Calculated properties

the reactant complex of the gas-phase ligand exchange MoO2(acac)2 + Al(CH3)2Cl → MoO2(acac)Cl + Al(acac)(CH3)2, singlet; acac: acetylacetonate by PBE0-D3(BJ)//ωB97X-D3(BJ) (ωB97X-V for some structures) (remark: not checked against measurements) => enthalpy at 298 K relative to the separated reactants -131.6 kJ/mol
wurtzite GaN (space group P6₃mc), nearest-neighbor S_N–Li_Ga pair, ground-state structure at each charge state q by DD-r2SCAN (remark: its two charges lie on unlike sites or axes; not checked against measurements) => transition level above valence band (0/-1) 1.10 eV, pressure coefficient of the transition level's height above the valence band (0/-1) -6 meV/GPa, pressure coefficient of the transition level's depth below the conduction band (0/-1) 44 meV/GPa
the first transition state in the aqueous cleavage of the Sn-O bond of SnF3-OSn(OH)3 (a cluster model of SnO2) by HF with H3O⁺, 3 further explicit waters, etchant at 1 mol/L, its parts already together, a path on which the metal first binds the new group; at this point: Sn-F forms and H transfer by ωB97M-V/SMD//B3LYP-D4 => Sn-O Wiberg bond order (bond to the leaving group) 0.37, intrinsic atomic orbital charge on the central Sn 2.08 e, intrinsic atomic orbital charge on the leaving O -0.84 e, Sn-F Wiberg bond order (forming bond) 0.13
amorphous InGaO_x (In/Ga = 1/1), O atom (bonded to 1 In and 2 Ga at 1.88 to 2.17 Å), defect-free, melt-quenched sample 8 by r2SCAN with semicore states (remark: such values missed their lab check; a learned potential made the glass) => quadrupole coupling C_Q of ¹⁷O 4.48 MHz